Simulation summary

amorphous In-Ga-Zn oxide (In:Ga:Zn = 3:2:1), O atom (bonded to 1 In and 2 Ga; 2.15 Å from the defect) at interstitial H (charge +1; as a hydroxyl; nearest metals In at 2.5 Å, In at 2.5 Å, In at 2.6 Å, In at 3.1 Å and Ga at 3.3 Å); r2SCAN (remark: such values missed their lab check; a learned potential made the glass; the sign means little, as η is near 1); ¹⁷O quadrupole coupling constant (C_Q) 4.69 MHz; EFG asymmetry parameter η 0.92
amorphous Ga-Zn-O with Ga:Zn = 5:1, O atom (bonded to 3 Ga; 3.20 Å from the defect) at interstitial H (charge +1; as a hydroxyl; nearest metals Ga at 2.5 Å, Ga at 2.6 Å, Ga at 2.6 Å, Ga at 2.7 Å and Ga at 3.3 Å); LAK on r²SCAN geometries (remark: such values missed their lab check; a learned potential made the glass; includes a lasting rearrangement of the glass); ¹⁷O quadrupole coupling constant (C_Q) 5.87 MHz
amorphous In-Ga-O with In:Ga = 1:2, O atom (bonded to 1 In and 2 Ga; 1.82 Å from the defect) at interstitial H (charge -1; as a hydroxyl; nearest metals Ga at 2.4 Å, Ga at 2.6 Å, In at 2.6 Å, Ga at 2.7 Å and In at 3.0 Å); r2SCAN (remark: such values missed their lab check; a learned potential made the glass; metals trap two of the electrons, and in HSE06 such forms are almost never as stable as charge +1); ¹⁷O quadrupole coupling constant (C_Q) 3.24 MHz; EFG asymmetry parameter η 0.67
glassy In2O3, O atom (bonded to 3 In; 3.79 Å from the defect) at an O vacancy (charge 0; the missing O was bonded to 4 In; nearest metals In at 1.7 Å, In at 2.2 Å, In at 2.3 Å, In at 2.6 Å and In at 3.8 Å); HSE06 on r²SCAN geometries (remark: such values missed their lab check; a learned potential made the glass; it may ionize in a larger cell; includes a lasting rearrangement of the glass); ¹⁷O quadrupole coupling constant (C_Q) 4.92 MHz
reduced-density amorphous InGaZnO4 (ρ = 5.53 g cm⁻³), O atom (bonded to 2 In and 1 Ga; 2.93 Å from the defect) at an O vacancy with one H 2.7 Å away (charge -1; as H on metal; the missing O was bonded to 2 In and 1 Zn; the metals nearest to the vacant site are Zn at 1.7 Å, In at 1.7 Å, In at 2.3 Å, Zn at 3.2 Å and In at 3.3 Å); r2SCAN (remark: such values missed their lab check; a learned potential made the glass; metals trap two of the electrons, and in HSE06 such forms are almost never as stable as charge +1); ¹⁷O quadrupole coupling constant (C_Q) 4.19 MHz; EFG asymmetry parameter η 0.23
amorphous In-Zn-O with In:Zn = 1:5, O atom (bonded to 4 Zn; 3.01 Å from the defect) at interstitial H (charge -1; as H on metal; nearest metals Zn at 1.6 Å, Zn at 1.6 Å, Zn at 2.6 Å, Zn at 2.7 Å and Zn at 2.9 Å); LAK on r²SCAN geometries (remark: such values missed their lab check; a learned potential made the glass; the structure isn't a minimum in HSE06; usually not the lowest form at this charge; includes a lasting rearrangement of the glass); ¹⁷O quadrupole coupling constant (C_Q) 3.20 MHz
amorphous In-Ga-Zn oxide (In:Ga:Zn = 2:1:2), O atom (bonded to 1 In and 3 Zn; 2.63 Å from the defect) at an O vacancy holding one H (charge +1; as H on metal; the missing O was bonded to 1 Ga and 3 Zn; nearest metals Zn at 2.0 Å, Zn at 2.2 Å, Ga at 2.3 Å, Zn at 2.7 Å and Zn at 3.3 Å); HSE06 on r²SCAN geometries (remark: such values missed their lab check; a learned potential made the glass); ¹⁷O quadrupole coupling constant (C_Q) 1.82 MHz
amorphous In-Ga-O with In:Ga = 2:1, O atom (bonded to 3 In and 1 Ga at 2.10 to 2.22 Å), defect-free, quenched sample 5; r²SCAN with semicore states (remark: such values missed their lab check; a learned potential made the glass); ¹⁷O quadrupole coupling constant (C_Q) -2.26 MHz
amorphous In-Zn oxide (In:Zn = 2:1), O atom (bonded to 3 In and 1 Zn at 2.10 to 2.27 Å), defect-free, quenched sample 5; r²SCAN with semicore states (remark: such values missed their lab check; a learned potential made the glass); ¹⁷O quadrupole coupling constant (C_Q) 2.64 MHz
amorphous Ga-Zn-O with Ga:Zn = 1:5, O atom (bonded to 2 Ga and 1 Zn; 3.27 Å from the defect) at interstitial H (charge +1; as a hydroxyl; nearest metals Zn at 2.4 Å, Zn at 2.4 Å, Zn at 2.5 Å, Zn at 2.5 Å and Zn at 2.7 Å); HSE06 on r²SCAN geometries (remark: such values missed their lab check; a learned potential made the glass); ¹⁷O quadrupole coupling constant (C_Q) 4.80 MHz
amorphous In-Ga-Zn-O (In:Ga:Zn = 5:1:6), O atom (bonded to 2 In and 2 Zn; 3.13 Å from the defect) at interstitial H (charge +1; as a hydroxyl; nearest metals In at 2.6 Å, In at 2.7 Å, In at 2.7 Å, Zn at 2.9 Å and Ga at 2.9 Å); r2SCAN (remark: such values missed their lab check; a learned potential made the glass; includes a lasting rearrangement of the glass; the sign means little, as η is near 1); ¹⁷O quadrupole coupling constant (C_Q) -2.43 MHz; EFG asymmetry parameter η 0.94
amorphous In-Zn oxide (In:Zn = 5:1), O atom (bonded to 3 In; 3.36 Å from the defect) at interstitial H (charge -1; as a hydroxyl; nearest metals In at 2.5 Å, In at 2.5 Å, In at 2.6 Å, In at 2.9 Å and In at 2.9 Å); r2SCAN (remark: such values missed their lab check; a learned potential made the glass; the structure isn't a minimum in HSE06; it may ionize in a larger cell; metals trap two of the electrons, and in HSE06 such forms are almost never as stable as charge +1; includes a lasting rearrangement of the glass); ¹⁷O quadrupole coupling constant (C_Q) 5.55 MHz; EFG asymmetry parameter η 0.67
amorphous Ga-Zn-O with Ga:Zn = 1:2, O atom (bonded to 1 Ga and 3 Zn at 1.87 to 2.06 Å) (the higher in coupling of 2 such), defect-free, quenched sample 6; LAK on r²SCAN geometries (remark: such values missed their lab check; a learned potential made the glass); ¹⁷O quadrupole coupling constant (C_Q) 3.02 MHz
glassy Ga2O3, O atom (bonded to 3 Ga; 3.95 Å from the defect) at an O vacancy with one H 3.0 Å away (charge -1; as H on metal; the missing O was bonded to 3 Ga; the metals nearest to the vacant site are Ga at 1.0 Å, Ga at 1.8 Å, Ga at 2.5 Å, Ga at 3.0 Å and Ga at 3.2 Å); HSE06 on r²SCAN geometries (remark: such values missed their lab check; a learned potential made the glass; metals trap two of the electrons; includes a lasting rearrangement of the glass); ¹⁷O quadrupole coupling constant (C_Q) 5.37 MHz
amorphous In-Ga-Zn-O (In:Ga:Zn = 1:4:1), O atom (bonded to 1 In and 2 Ga at 1.86 to 2.13 Å), defect-free, quenched sample 5; r²SCAN with semicore states (remark: such values missed their lab check; a learned potential made the glass); ¹⁷O quadrupole coupling constant (C_Q) 5.29 MHz
amorphous In-Ga-Zn-O (In:Ga:Zn = 1:3:6), O atom (bonded to 1 In, 1 Ga and 1 Zn at 1.85 to 2.11 Å), defect-free, quenched sample 8; r²SCAN with semicore states (remark: such values missed their lab check; a learned potential made the glass); ¹⁷O quadrupole coupling constant (C_Q) 3.27 MHz